Simulation summary

formula	space group	system	method	remark	result
RhCo	-	(110) film, about 9 Å thick ({100} on the underlying cubic axes), with Al for the outermost Co	HISS	-	density of states within about 0.2 eV of the Fermi level 0.346 states/eV per atom; spin polarisation near the Fermi level -29.37 %; largest spin moment on one atom 2.445 μB
CdZnSSe	Pmn2_1, no. 31	(1 0 0)-oriented surface, 14.2 Å thick	GGA-PBEsol	-	ionization potential 5.85 eV
La2YSb2	P4/mbm	(101) surface, 7.7 Å film	GGA-PBEsol	-	surface energy 1.19 J/m2
La3AgO6	P2/m	-	r²SCAN	-	calculated widest gap near the Fermi level 2.078 eV; calculated gap between filled and empty levels 1.416 eV
HfZrW2C4	C2/m, no. 12	neutral Zr_W, 32-atom cell, μi = μi(pure element)	r2SCAN+SOC	doubtful: it includes the strain energy of another functional's geometry	formation energy -2.01 eV
Zr4S5SeTe2	Pm, no. 6	freestanding sheet, 2-layer-thick film	HSE06+D3(BJ)	-	calculated band gap 0.47 eV
Ti4C3O	Cmmm	neutral Ti vacancy (next to 4 C and 2 O), 32-atom cell	r²SCAN	-	density of states within about 0.4 eV of the Fermi level 0.255 states/eV per atom
ZrInSn	Cmcm, no. 63	neutral v_In, 36-atom cell, μi = μi(pure element)	GAM	doubtful: it includes the strain energy of another functional's geometry	formation energy 1.54 eV
Sr2Zn3O5	-	(010) film, about 8 Å thick (on the ordered crystal's own axes), with Hg for the outermost Zn	LDA	-	ionization potential 4.87 eV
BaPdGa	-	(110) film, about 10 Å thick (on the ordered crystal's own axes), with La for the outermost Ba	GGA-PBEsol	-	work function 2.75 eV
MgYScAl	F-43m, no. 216	-	PET-OMAD-S (machine-learned potential)	-	formation energy -0.28 eV/atom
Y2Sn3Si	C2221	-	GGA-PBEsol	-	formation energy -0.42 eV/atom
Sr3CaAl8	P3m1, no. 156	Pb_Al (site 1 of 4), 1-in-24 replacement	r²SCAN	-	lattice constant a 5.836 Å; lattice constant c 9.514 Å; mean distance from the doped site to its 6 nearest neighbours 3.098 Å; change in volume per atom 1.467 %
EuPdGe3	I4mm, no. 107	(1 0 0)-oriented surface, 8.9 Å thick	HSE	-	density of states within about 0.2 eV of the Fermi level 0.317 states/eV per atom; largest spin moment on one atom 6.954 μB
FePt2Ni	C2/m, no. 12	-	HSE	-	density of states within about 0.4 eV of the Fermi level 0.305 states/eV per atom; spin polarisation near the Fermi level -42.80 %; largest spin moment on one atom 3.747 μB
Na2Nb2Se3S	P3m1, no. 156	neutral v_S, 32-atom cell, μi = μi(pure element)	r2SCAN+D3(BJ)-ATM	-	formation energy 4.69 eV